DFT results

formula, symmetry, system, method, workfunction [eV], experimental value
Au5Mn2 (001), #12, "outermost layer Au, subsurface Au, Mn, Au, Au and Mn", DFT-r2SCAN, 4.91, -
Y4GeS3 (001), #139, "outermost layer Y2GeS, subsurface Y2S2", DFT-r2SCAN, 3.33, -
Al20V2Pr (100), #227, "outermost layer 2 Al, subsurface PrAl4", DFT-r2SCAN, 4.11, -
CoVSi (101), #62, "outermost layer VSi, subsurface V", DFT-r2SCAN, 4.24, -
A15 Nb3Al, Pm-3n, "(110) surface, ending in Nb over Nb and Nb", DFT-r2SCAN, 3.69, -
GaNi6W (001), #123, "outermost layer 2 Ni, subsurface WNi", DFT-r2SCAN, 4.78, -
C14 HfFe2, P63/mmc, "(0001) surface, ending in 3 Fe over Hf", DFT-r2SCAN, 4.34, -
Mn5Cr3Ti4 (011), #38, "outermost layer Ti2Mn, subsurface CrMn", DFT-r2SCAN, 4.07, -
AuCu4Er (100), #216, "outermost layer Er, subsurface 2 Cu", DFT-r2SCAN, 2.86, -
Al16Ru7Ti6 (110), #225, "outermost layer 2 Al, subsurface 2 Ti, 2 Al and 4 Ru", DFT-r2SCAN, 4.33, -
ZnRu4Ti3 (0001), #166, "outermost layer Zn, subsurface Ru", DFT-r2SCAN, 4.45, -
Pr2Ni5B4, C2/m, "(001) surface, ending in Ni over Pr", DFT-r2SCAN, 3.10, -
TiCr2Te4 (100), #12, "outermost layer Te, subsurface Ti", r2SCAN+rVV10, 5.15, -
Sn3InIr2Ca2 (100), #8, "outermost layer Ca, subsurface InSn", DFT-r2SCAN, 3.07, -
Mo2Y2C3 (100), #12, "outermost layer Y, subsurface Mo", DFT-r2SCAN, 3.88, -
AlTi6Si (10-10), #187, "outermost layer 2 Ti, subsurface TiSi", DFT-r2SCAN, 3.58, -
Ba5As3 (10-11), #193, "outermost layer Ba, subsurface As", r2SCAN+rVV10, 2.36, -
AgTiZr2 (101), #123, "outermost layer Ti, subsurface Zr", DFT-r2SCAN, 3.59, -
AlPdPt2 (111), #69, "outermost layer Pd, subsurface PtAl", DFT-r2SCAN, 4.99, -
Pd2Sn, Pnma, "(100) surface, ending in Pd over Pd and Sn", DFT-r2SCAN, 4.49, -
PdMg2Y (001), #63, "outermost layer Mg, subsurface YPd", DFT-r2SCAN, 3.27, -
SrAuSi3, I4mm, "(101) surface, ending in half a plane of Sr over Si", DFT-r2SCAN, 2.65, -
half-Heusler IrHfSb (331), -, "outermost layer Hf, subsurface Ir", DFT-r2SCAN, 3.59, -
GaFeMn (110), #107, "outermost layer GaFeMn, subsurface GaFeMn", DFT-r2SCAN, 4.68, -
Al2BaGe2 (101), #139, "outermost layer a half-occupied layer of Ba, subsurface Al", DFT-r2SCAN, 2.53, -
Ga3Mg9Sr (001), #12, "outermost layer 2 Mg, subsurface 2 Mg and MgGa", DFT-r2SCAN, 3.59, -
SnAuNd (10-12), #186, "outermost layer Sn, subsurface Au and 2 Nd", DFT-r2SCAN, 3.94, -
ordered Ba0.5Sr0.5Mg (111), #225, "outermost layer Mg, subsurface Sr", DFT-r2SCAN, 2.88, -
Nb3B2, P4/mbm, "(001) surface, ending in NbB2 over 2 Nb", DFT-r2SCAN, 3.73, Nb3B2 (P4/mbm): work function 3.3 eV (thermionic emission)
Sc5SiSe5 (001), #12, "outermost layer a half-occupied layer of Se, subsurface ScSe", DFT-r2SCAN, 4.39, -
V6GeSb (110), #200, "outermost layer a half-occupied layer of GeSb, subsurface 2 V", DFT-r2SCAN, 4.40, -
CrAg6SiO8 (101), #141, "outermost layer O, subsurface 2 Ag, 2 O, AgSiO (out of AgSiO2) and 2 Ag", DFT-r2SCAN, 5.29, -